Simulation summary

O vacancy holding one H in amorphous In-Si oxide (In:Si = 5:1), 11 sampled sites that can trap electrons, Fermi level at the conduction band minimum
functional: DD-PBE0
remark: a learned potential made the glass; not checked against measurements
sites stable in the +1 charge state, as a share of all sites: 100 %